K3Na2AuP2 in P63/mmc by r2SCAN+rVV10 => m_h* (ab plane) 2.8 m0, effective mass of holes in the c direction 2.1 m0
SrBi3Fe3TiO12 in R3 by r2SCAN+U => m_h* (ab plane) 3.9 m0, effective mass of holes in the c direction 13 m0
RbNaY2Cl8 in P2/m by r2SCAN+rVV10 => b-axis hole effective mass 4.7 m0, effective hole mass 5° away from the [101] direction 7.0 m0, effective hole mass 8° away from the [10−1] direction 28 m0
RaAg2GeS4 in I-42m by r²SCAN => m_h* (ab plane) 0.58 m0, effective mass of holes in the c direction 0.87 m0
ordered Cd0.5Zn0.5Se0.5S0.5 in P3m1 by r²SCAN => m_h* (ab plane) 0.88 m0, effective mass of holes in the c direction 1.6 m0
Ba3Hf2MoO9 in C2/m by r2SCAN+U => effective hole mass 5° away from the [10−1] direction 1.9 m0, b-axis hole effective mass 7.7 m0, effective hole mass 15° away from the [101] direction 9.8 m0
KCN7 in P21/c by r²SCAN => m* of holes at 22° from the c-axis 40 m0
C12H12I3N2Sb in P-1 by r2SCAN+rVV10 => effective hole mass 22° away from the [10−1] direction 2.2 m0, effective hole mass 3° away from the [111] direction 5.5 m0, effective hole mass 11° away from the [01−1] direction 12 m0
Al4SnO7 in Pmn21 by r²SCAN => b-axis hole effective mass 2.1 m0, effective mass of holes in the c direction 3.1 m0, hole effective mass along the a axis 10 m0
RbKAu4P2 in I-4m2 by r2SCAN+rVV10 => m_h* (ab plane) 0.22 m0, effective mass of holes in the c direction 1.3 m0
ordered Rb1.5K0.5NpSe3 in C2/m by r2SCAN+rVV10 => hole effective mass at 28° from the c* axis 2.7 m0, b-axis hole effective mass 9.9 m0, effective hole mass 6° away from the [10−1] direction 14 m0
CoSnS in P21/c by r²SCAN => hole effective mass m_h* normal to the (001) plane 0.35 m0, hole effective mass along the a axis 0.45 m0, b-axis hole effective mass 0.50 m0
Rb3Pa2PuO9 in P-3m1 by r²SCAN => m_h* (ab plane) 13 m0, effective mass of holes in the c direction 21 m0
TiC5H5Cl3 in P21/m by r2SCAN+rVV10 => hole effective mass at 16° from the a axis 1.9 m0, hole effective mass at 16° from the c* axis 9.3 m0, b-axis hole effective mass 49 m0
C24H30N6O6S2 in P-1 by r2SCAN+rVV10 => effective mass of holes at 9° to the ac-plane normal 3.6 m0, hole effective mass at 8° from the a axis 10 m0
Cs3Pa2UAs6 in C2/m by r2SCAN+rVV10 => hole effective mass along the a axis 1.4 m0, b-axis hole effective mass 1.8 m0, hole effective mass m_h* normal to the (001) plane 9.0 m0